First-principles data

We ran DFT-PBEsol on NiAs-type ScTe and found that its density is 5.84 g/cm^3, its energy relative to competing phases is -22 meV per atom and its DOS(EF) is 0.79 per eV per atom. Experimentally, it has a density of 5.65 g/cm³ (hexagonal, 298 K).